When orthorhombic Al4PdNiSr2 (#38) is calculated with r2SCAN meta-GGA, the ρλ product along the least favorable axis is 23.0 ×10⁻¹⁶ Ω m². When hexagonal ZnV4C3 (#194) is calculated with r2SCAN meta-GGA, the ρλ product along the least favorable axis is 63.1 ×10⁻¹⁶ Ω m². We ran r2SCAN meta-GGA on hexagonal Zr5SiSb3 (#193) and found that its ρλ product along the least favorable axis is 36.4 ×10⁻¹⁶ Ω m². When Nb5GaGe2 (I4/mcm) is calculated with r2SCAN meta-GGA, the ρλ product along the least favorable axis is 33.0 ×10⁻¹⁶ Ω m². We ran r2SCAN meta-GGA on L10 ZnPd (#123) and found that its ρλ product along the least favorable axis is 14.7 ×10⁻¹⁶ Ω m². When FeNiRh (I4mm) is calculated with r2SCAN meta-GGA, the ρλ product along the least favorable axis is 12.0 ×10⁻¹⁶ Ω m² and the transport spin polarization P_t is 83 %. We ran r2SCAN meta-GGA on tetragonal In4CuIr (#123) and found that its ρλ product along the least favorable axis is 11.8 ×10⁻¹⁶ Ω m². We ran r2SCAN meta-GGA on orthorhombic Al5NbHf6 (#65) and found that its ρλ product along the least favorable axis is 27.1 ×10⁻¹⁶ Ω m². When tetragonal Y2PSe (#141) is calculated with r2SCAN meta-GGA, the ρλ product along the least favorable axis is 25.4 ×10⁻¹⁶ Ω m². When orthorhombic CuHf4C2 (#63) is calculated with r2SCAN meta-GGA, the ρλ product along the least favorable axis is 40.6 ×10⁻¹⁶ Ω m². We ran r2SCAN meta-GGA on tetragonal Ga2ZnAuBa (#119) and found that its ρλ product along the least favorable axis is 18.4 ×10⁻¹⁶ Ω m². When monoclinic Ga2Co4Sc3 (#12) is calculated with r2SCAN meta-GGA, the ρλ product along the least favorable axis is 32.7 ×10⁻¹⁶ Ω m² and the transport spin polarization P_t is 45 %. When monoclinic Sn2Au3Sb2 (#12) is calculated with r²SCAN+rVV10, the ρλ product along the least favorable axis is 19.3 ×10⁻¹⁶ Ω m². We ran r2SCAN meta-GGA on SrAg3Au (I4mm) and found that its ρλ product along the least favorable axis is 18.1 ×10⁻¹⁶ Ω m². When orthorhombic V3ZrC (#62) is calculated with r2SCAN meta-GGA, the ρλ product along the least favorable axis is 28.7 ×10⁻¹⁶ Ω m². When tetragonal Bi2Pd9Ca (#123) is calculated with r2SCAN meta-GGA, the ρλ product along the least favorable axis is 34.3 ×10⁻¹⁶ Ω m².